DFT results

r²SCAN gives an O atom (bonded to 3 In and 1 Zn; 3.17 Å from the defect) at an O vacancy holding one H (charge +1; as H on metal; the missing O was bonded to 3 In and 1 Ga; nearest metals Ga at 1.9 Å, In at 2.2 Å, In at 2.4 Å, In at 2.6 Å and Zn at 3.3 Å) in amorphous InGaZnO4 of low density (5.53 g/cm³) (remark: such values missed their lab check; a learned potential made the glass; includes a lasting rearrangement of the glass) an electric quadrupole coupling constant C_Q of the O-17 nucleus of -1.58 MHz and a quadrupolar asymmetry of 0.20.